First-principles data

* Co4Ga3Ge in #146, (10-11) surface: DFT-r2SCAN surface energy 1.56 J/m^2
* NaCdAs in #129: DFT-r2SCAN K0 37 GPa